Computed values

- h-ZrRuAs: DFT (r2SCAN) electrons per atom (filled shells, As 4p) 3.6, band centre from the Fermi level (filled shells, As 4p) -4.91 eV
- VCr₃Al₂C₂ in P3m1: DFT (r2SCAN) mean Bader charge (V) 0.99 e, mean Bader charge (Cr) 0.62 e, mean Bader charge (Al) 0.15 e, mean Bader charge (C) -1.58 e
- K₃LiPb₂Sn₂ in Cmcm: DFT (r2SCAN) field gradient Vzz (Li) -0.138 ×10²¹ V/m², field gradient's asymmetry (Li) 0.19, quadrupole coupling size (Li) 0.134 MHz, highest NQR line (Li) 0.067 MHz, field gradient Vzz (Pb) -10.7 ×10²¹ V/m², field gradient's asymmetry (Pb) 0.89
- LaCuSn in F4̄3m: DFT (r2SCAN) nearest neighbours (Cu–Sn) 2.91 Å, nearest neighbours (La–Cu) 2.91 Å
- VFeRuSi in F4̄3m: DFT (r2SCAN) largest spin moment within a sphere 1.91 μB
- ThFeH₆ in R3̄m: hybrid DFT (HSE06) theoretical least direct gap 3.58 eV, theoretical band gap with spin-orbit coupling 3.39 eV, theoretical least direct gap with spin-orbit coupling 3.57 eV
- VNi₂PdPt in P2₁/m: DFT (r2SCAN) volume 12.8 Å³/atom
- C₃H₄EuN₄O₃ in P2₁/c: r2SCAN+rVV10 electrons per atom (filled shells, Eu 5d) 0.8, band centre from the valence band top (filled shells, Eu 5d) -7.69 eV, electrons per atom (filled shells, Eu 4f) 7.0, band centre from the valence band top (filled shells, Eu 4f) -0.10 eV, electrons per atom (filled shells, C 2p) 1.6, band centre from the valence band top (filled shells, C 2p) -9.16 eV